Simulation summary

Formula  Space group  Case  Method  Remark  Result  lab value
NiIn2SnO6  R3  -  HSE06  -  hole mass (harmonic mean over directions) 2.123 m_e; largest spin moment on one atom 1.758 μB  -
C6H6F8O6  C2/c, no. 15  at 4 GPa  r2SCAN+D3(BJ)  doubtful  electron effective mass 3.38 electron masses  -
hafnium titanium palladium phosphide Hf2TiPd4P4  Pm, no. 6  -  HSE06  -  computed band gap 0.0 eV  -
ordered Sr0.5Ca0.5PdSn2Si  C2, no. 5  -  rev-vdW-DF2  doubtful: it includes the strain energy of another functional's geometry  formation energy -0.4 eV per atom  -
MnPt2Al intermetallic  Cmmm, no. 65  +3% biaxial strain parallel to (010)  r2SCAN  not the ground state  volume 15 Å³ per atom  -
NiPd2CuSn2 intermetallic  Immm, no. 71  -  PBEsol  -  density 9.887 g/cm³; mean distance to the nearest neighbour 2.628 Å; lattice constant a 3.663 Å; lattice constant b 4.056 Å; lattice constant c 12.94 Å; mean distance from the Pd site to its 9 nearest neighbours 2.688 Å  -
CsSbH  C2/m, no. 12  -  PET-MAD-S 1.6 (machine-learned potential)  -  shear modulus (Hill average) 5.40 GPa; Young's modulus (Hill average) 13.63 GPa; Poisson's ratio (Hill average) 0.262; longitudinal speed of sound in a polycrystal 2.050 km/s; transverse speed of sound in a polycrystal 1.165 km/s; elastic Debye temperature 117.3 K  -
Li2MgSiS2Te2  C2, no. 5  -  PBEsol  -  mean distance from the Mg site to its 4 nearest neighbours 2.654 Å  -
Zr8NiRuGa2 intermetallic  P422, no. 89  -  r2SCAN  doubtful: the average over energy may be far from the value at the Fermi level itself, and can even change the other way  density of states within about 0.4 eV of the Fermi level 1.146 states/eV per atom  -
Pt6In8Si  R-3  -  SCAN+rVV10  doubtful: it includes the strain energy of another functional's geometry  formation energy -0.6 eV per atom  -
Pu4CeCo3  I4/mcm  -  PBEsol  doubtful  density of states within about 0.4 eV of the Fermi level 2.950 states/eV per atom; spin polarisation near the Fermi level 62.87 %; largest spin moment on one atom 4.462 μB  -
BiGaSO6  P312  -  LDA  -  volume 11 Å³ per atom  -
MgAt2  I-42d, no. 122  -  r2SCAN  -  elastic constant C13 7.47 GPa; elastic constant C33 12.77 GPa; elastic constant C44 7.76 GPa; Poisson's ratio (Hill average) 0.259; longitudinal speed of sound in a polycrystal 1.571 km/s; transverse speed of sound in a polycrystal 0.896 km/s  -
Hf5C4O  Immm, no. 71  -  PBEsol  without LO-TO splitting  highest zone-center phonon 639 cm⁻¹  -
C7H9NO6S  P-1  at 1.5 GPa  r2SCAN+D4  -  computed smallest direct gap 3.430 eV  -
Co2Ag3Al3  P4/mmm  at 10 GPa  PBEsol  -  lattice constant a 2.957 Å; lattice constant c 12.03 Å; density 8.245 g/cm³; mean distance to the nearest neighbour 2.494 Å; shortest distance from Al to its first shell of neighbours 2.357 Å; longest distance from Al to its first shell of neighbours 3.210 Å  -
BaSr2Cu4 intermetallic  Immm, no. 71  at the lattice parameters of BaSr2Ag4  HISS  -  computed band gap 0.0 eV  -
K2SeCl4I2  I4/mmm, no. 139  -  vdW-DF3-opt2  -  volume 31 Å³ per atom  -
PdSe2  C2/c  -  r2SCAN+D3(BJ)  -  formation energy -0.3 eV per atom  -
titanium palladium oxide TiPd2O6  P-31m, no. 162  -  MACE-MPA-0+D3(BJ) (machine-learned potential)  without LO-TO splitting  highest zone-center phonon 674 cm⁻¹  -
orthorhombic AgCNS  Pnnm  +2% uniaxial strain along [001], other dimensions held  r2SCAN  -  mean distance to the nearest neighbour 1.543 Å; shortest distance from C to its first shell of neighbours 1.172 Å; longest distance from C to its first shell of neighbours 1.172 Å  -
Na3VTe4  I-43m  -  r2SCAN  -  bulk modulus 19 GPa  -
platinum silicide Pt2Si3  P63/mmc, no. 194  +1% biaxial strain parallel to (10-10)  PBEsol  -  density of states within about 0.2 eV of the Fermi level 0.296 states/eV per atom; energy relative to the unstrained cell 2.345 meV/atom; mean in-plane stress, positive in tension 2.356 GPa  -
zinc tungstate  P2/c, no. 13  -  PBEsol  -  formation energy -2.0 eV per atom  formation enthalpy = -1230.9 kJ/mol, or -2.1262 eV/atom (monoclinic, 298 K)
SrCaCu2Al6  Amm2  -  LDA  doubtful: it includes the strain energy of another functional's geometry  formation energy -0.3 eV per atom  -
ordered SrAgP0.5Sb0.5  P-6m2, no. 187  at 0.5 GPa  N12  -  density of states within about 0.2 eV of the Fermi level 0.052 states/eV per atom  -
Ru4Ni2Pd3 intermetallic  Immm, no. 71  -  PBEsol  -  volume 13 Å³ per atom  -
Rh8CuNi intermetallic  P4/mmm, no. 123  at 16 GPa  r2SCAN  -  change in volume -5.271 %  -
calcium bismuth hafnium oxide CaBi2HfO6  R3, no. 146  -  PBEsol  -  electron effective mass 1.00 electron masses  -
CoPt4Fe3 intermetallic  I4/mmm, no. 139  -  v2-sregTM  not the ground state; doubtful: the cells may be in different spin or electronic states, so their differences needn't come from the stated change  density of states within about 0.4 eV of the Fermi level 0.678 states/eV per atom; spin polarisation near the Fermi level -24.28 %  -
SrCaAu2Pb2  P-3m1  -  PET-OMat-S (machine-learned potential)  -  shear modulus (Hill average) 19.70 GPa; Young's modulus (Hill average) 50.55 GPa; elastic constant C11 89.71 GPa; elastic constant C12 42.73 GPa; elastic constant C13 17.11 GPa; elastic constant C33 46.62 GPa  -
AlB2-type NbB2  P6/mmm  +4.5% shear strain between [11-20] and [0001]  AM05  -  computed band gap 0.0 eV  unstrained NbB2 (AlB2 type, P6/mmm): band gap = 0 eV (a metal, no gap)